monoclinic zirconium(IV) oxide, zirconium-site aluminum neighboring zirconium-site yttrium, charge -1, spin 1/2, about C1 symmetry, nucleus: Zr with 7 O at 2.08 to 2.22 Å, 3.2 Å from the atom with the most spin; PBEsol on HSE06 geometries (remark: this charge is never the stable one; the isotropic part lacks core polarization); axial ⁹¹Zr hyperfine coupling b (A∥ = a + 2b) 0.21 MHz